compound & case & functional & remark & result \\
\hline
substitutional F on the O site in amorphous In-Ga-O (In:Ga = 1:1) & at an O site originally bonded to Ga at 1.88 Å, Ga at 1.93 Å, In at 2.17 Å & HSE06 (relaxed in HSE06) & a learned potential made the glass; not checked against measurements; one site in one model; includes a lasting rearrangement of the glass & reaction energy of filling the O vacancy (negative if favourable) (from ½F2, charge 0 when empty and +1 when filled, Fermi level at the conduction band minimum) -4.91 eV; reaction energy of filling the O vacancy (negative if favourable) (from ½F2, charge +2 when empty and +1 when filled, Fermi level at the conduction band minimum) -4.28 eV \\
nitrogen-on-oxygen substitutional defect in Ga2O3 (amorphous) & at an O site originally bonded to Ga at 1.82 Å, Ga at 1.84 Å, Ga at 1.89 Å & HSE & a learned potential made the glass; not checked against measurements, and a related check on crystals missed; one site in one model & reaction energy of filling the O vacancy (negative if favourable) (from ½N2, charge 0 when empty and -1 when filled, Fermi level at the conduction band minimum) -0.84 eV; reaction energy of filling the O vacancy (negative if favourable) (from ½N2, charge +2 when empty and -1 when filled, Fermi level at the conduction band minimum) -2.13 eV \\
chlorine substituting for oxygen in amorphous indium gallium zinc oxide (In:Ga:Zn = 4:2:3) & at an O site originally bonded to In at 2.05 Å, In at 2.10 Å, In at 2.11 Å & HISS & a learned potential made the glass; not checked against measurements; one site in one model & reaction energy of filling the O vacancy (negative if favourable) (from ½Cl2, charge 0 when empty and +1 when filled, Fermi level at the conduction band minimum) -1.20 eV; reaction energy of filling the O vacancy (negative if favourable) (from ½Cl2, charge +2 when empty and +1 when filled, Fermi level at the conduction band minimum) -2.52 eV \\
substitutional N on the O site in amorphous In-Zn-O (In:Zn = 1:2) & mean over sites & DD-PBE0 & a learned potential made the glass; not checked against measurements, and a related check on crystals missed & reaction energy of filling the O vacancy (negative if favourable) (from ½N2, charge 0 when empty and -1 when filled, Fermi level at the conduction band minimum) 0.79 eV; reaction energy of filling the O vacancy (negative if favourable) (from ½N2, charge +2 when empty and -1 when filled, Fermi level at the conduction band minimum) 0.38 eV \\
nitrogen substituting for oxygen in amorphous indium gallium zinc oxide (In:Ga:Zn = 1:1:2) & at an O site originally bonded to Zn at 1.97 Å, Zn at 2.07 Å, In at 2.13 Å, In at 2.29 Å & HISS & a learned potential made the glass; not checked against measurements, and a related check on crystals missed; one site in one model & reaction energy of filling the O vacancy (negative if favourable) (from ½N2, charge 0 when empty and -1 when filled, Fermi level at the conduction band minimum) -0.17 eV; reaction energy of filling the O vacancy (negative if favourable) (from ½N2, charge +2 when empty and -1 when filled, Fermi level at the conduction band minimum) -1.74 eV \\
F on O's site in amorphous In-Zn oxide (In:Zn = 1:1) & at an O site originally bonded to Zn at 1.96 Å, In at 2.02 Å, In at 2.14 Å & HSE & a learned potential made the glass; not checked against measurements; one site in one model & reaction energy of filling the O vacancy (negative if favourable) (from ½F2, charge 0 when empty and +1 when filled, Fermi level at the conduction band minimum) -4.50 eV; reaction energy of filling the O vacancy (negative if favourable) (from ½F2, charge +2 when empty and +1 when filled, Fermi level at the conduction band minimum) -4.27 eV \\
substitutional N on the O site in amorphous Ga-Zn-O (Ga:Zn = 1:5) & at an O site originally bonded to Zn at 1.82 Å, Zn at 2.05 Å, Zn at 2.12 Å, Zn at 2.18 Å & HSE06 (relaxed in HSE06) & a learned potential made the glass; not checked against measurements, and a related check on crystals missed; one site in one model & reaction energy of filling the O vacancy (negative if favourable) (from ½N2, charge 0 when empty and -1 when filled, Fermi level at the conduction band minimum) 0.29 eV; reaction energy of filling the O vacancy (negative if favourable) (from ½N2, charge +2 when empty and -1 when filled, Fermi level at the conduction band minimum) -0.24 eV \\
F_O in low-density a-InGaZnO4 (5.24 g/cm³) & at an O site originally bonded to Ga at 1.84 Å, Ga at 1.84 Å, Zn at 2.04 Å & HSE & a learned potential made the glass; not checked against measurements; one site in one model & reaction energy of filling the O vacancy (negative if favourable) (from ½F2, charge 0 when empty and +1 when filled, Fermi level at the conduction band minimum) -3.72 eV; reaction energy of filling the O vacancy (negative if favourable) (from ½F2, charge +2 when empty and +1 when filled, Fermi level at the conduction band minimum) -4.68 eV \\
chlorine substituting for oxygen in amorphous indium gallium zinc oxide (In:Ga:Zn = 5:1:3) & at an O site originally bonded to Ga at 1.79 Å, Zn at 1.88 Å, In at 2.10 Å & DD-PBE0 & a learned potential made the glass; not checked against measurements; one site in one model & reaction energy of filling the O vacancy (negative if favourable) (from ½Cl2, charge 0 when empty and +1 when filled, Fermi level at the conduction band minimum) -0.99 eV; reaction energy of filling the O vacancy (negative if favourable) (from ½Cl2, charge +2 when empty and +1 when filled, Fermi level at the conduction band minimum) -0.94 eV \\
Cl on O's site in amorphous In-Ga-Zn oxide (In:Ga:Zn = 1:3:6) & at an O site originally bonded to Ga at 1.84 Å, Zn at 1.99 Å, Zn at 2.01 Å, Zn at 2.07 Å & HSE06 (relaxed in HSE06) & a learned potential made the glass; not checked against measurements; one site in one model & reaction energy of filling the O vacancy (negative if favourable) (from ½Cl2, charge 0 when empty and +1 when filled, Fermi level at the conduction band minimum) -1.98 eV; reaction energy of filling the O vacancy (negative if favourable) (from ½Cl2, charge +2 when empty and +1 when filled, Fermi level at the conduction band minimum) -2.20 eV \\
substitutional F on the O site in amorphous Ga-Zn-O (Ga:Zn = 2:1) & at an O site originally bonded to Ga at 1.85 Å, Ga at 2.03 Å, Zn at 2.12 Å, Zn at 2.15 Å & DD-PBE0 & a learned potential made the glass; not checked against measurements; one site in one model & reaction energy of filling the O vacancy (negative if favourable) (from ½F2, charge 0 when empty and +1 when filled, Fermi level at the conduction band minimum) -3.78 eV; reaction energy of filling the O vacancy (negative if favourable) (from ½F2, charge +2 when empty and +1 when filled, Fermi level at the conduction band minimum) -5.52 eV \\
substitutional N on the O site in amorphous In-Zn-O (In:Zn = 5:1) & at an O site originally bonded to Zn at 2.04 Å, In at 2.27 Å, In at 2.32 Å, In at 2.43 Å, In at 2.53 Å & DD-PBE0 & a learned potential made the glass; not checked against measurements, and a related check on crystals missed; one site in one model & reaction energy of filling the O vacancy (negative if favourable) (from ½N2, charge +2 when empty and -1 when filled, Fermi level at the conduction band minimum) 0.91 eV \\